First-principles data

At the r2SCAN meta-GGA level, a (0 1 0)-oriented surface of Ag2InSr2 (space group C2/c, no. 15) (9.1 Å thin film) shows a work function of 2.95 eV.

At the r2SCAN meta-GGA level, a (10-10)-oriented surface of Al3Pd2Sc3Si (space group P-62m, no. 189) (6.1 Å thin film) shows a work function of 3.55 eV.